When PdPtBi4 (space group P4/mmm) is calculated with r²SCAN+rVV10, the net magnetic moment μ is 0.0 μB per atom.

When Y2Be9Al8 (space group R-3m) is calculated with DFT-r2SCAN, the net magnetic moment μ is 0.0 μB per atom.

When MgOsGa2 (space group P42/mnm) is calculated with DFT-PBE, the net magnetic moment μ is 0.0 μB per atom.

When Cs2NiP (space group P-3m1) is calculated with r²SCAN+rVV10, the net magnetic moment μ is 0.0 μB per atom.

We ran DFT-PBE on CaCd3In4 (space group P4/mmm) and found that its net magnetic moment μ is 0.0 μB per atom.

When LiAg3 (space group Pm-3m) is calculated with DFT-r2SCAN, the net magnetic moment μ is 0.0 μB per atom.

We ran DFT-r2SCAN on Ni2In-type BaH2 and found that its net magnetic moment μ is 0.0 μB per atom.

We ran DFT-r2SCAN on NdAl2Ge2 (space group P-3m1) (remark: 4f moments left out) and found that its net magnetic moment μ is 0.0 μB per atom.

When TlY2Te3 (space group P-3m1) is calculated with DFT-r2SCAN, the net magnetic moment μ is 0.0 μB per atom.

We ran r²SCAN+rVV10 on Li2Si3O7 (space group Aem2) and found that its net magnetic moment μ is 0.0 μB per atom.

When Na2ZnTe2 (space group C2/m) is calculated with r²SCAN+rVV10, the net magnetic moment μ is 0.0 μB per atom.

We ran DFT-r2SCAN on Lu3ScTe6 (space group C2/m) and found that its net magnetic moment μ is 0.0 μB per atom.

We ran r²SCAN+rVV10 on SmSI-type HfNCl and found that its net magnetic moment μ is 0.0 μB per atom.

We ran DFT-r2SCAN on RaBeO2 (space group Cmce) and found that its net magnetic moment μ is 0.0 μB per atom.

We ran optB86b-vdW on NaInBr3 (space group R-3) and found that its net magnetic moment μ is 0.0 μB per atom.

We ran r²SCAN+rVV10 on HgCrF8 (space group Cmmm) (remark: the magnetic order is undecided) and found that its net magnetic moment μ is 0.0 μB per atom.

When TaOF3 (space group Imm2) is calculated with r²SCAN+rVV10, the net magnetic moment μ is 0.0 μB per atom.

We ran r²SCAN+rVV10 on AlTaO4 (space group P3121) and found that its net magnetic moment μ is 0.0 μB per atom.

We ran DFT-r2SCAN on V3P (space group Pm-3n) and found that its net magnetic moment μ is 0.0 μB per atom.

When Na2CdBi (space group Fm-3m) is calculated with DFT-r2SCAN, the net magnetic moment μ is 0.0 μB per atom.

When LiPtSb (space group F-43m) is calculated with DFT-r2SCAN, the net magnetic moment μ is 0.0 μB per atom.

When delta-AlO(OH) (space group Pmn21) is calculated with r²SCAN+D4, the net magnetic moment μ is 0.0 μB per atom.

We ran DFT-r2SCAN on half-Heusler TiPtSn (space group F-43m) and found that its net magnetic moment μ is 0.0 μB per atom.

We ran r²SCAN+rVV10 on Hg2InNbF6 (space group P3) and found that its net magnetic moment μ is 0.0 μB per atom.